Simulation summary

Within HSE06 hybrid DFT, a Si vacancy with added 3 H near the interface of SiO2 on 4H-SiC(11-20) (2.3 Å into the 4H-SiC from interface 1) (remark: one site in one model; this method missed its lab check) is found to have a (0/-1) charge transition level above the VBM of 4H-SiC of 1.48 eV.